Simulation summary

1. Zr3Zn3Ga (space group Imm2, orthorhombic): DFT (r2SCAN) maximum ρλ over the transport axes 51.6 ×10⁻¹⁶ Ω m²
2. Mg3In2Sn3 (space group C2, monoclinic): DFT (r2SCAN) maximum ρλ over the transport axes 19.0 ×10⁻¹⁶ Ω m²